[B3LYP-D4/C-PCM with 12 explicit outer waters] [Au(SO4)(H2O)3]⁺ cation in water, square planar, singlet, ligand bound by 1 sulfuryl O; ligand, in any protonation state: sulfate: mean bond length from Au to the ligand's sulfuryl O = 2.000 Å, mean Au–O(H2O) bond length = 2.005 Å, total number of HBs donated to the outer solvating waters = 5, number of hydrogen bonds accepted from outer-sphere water molecules = 1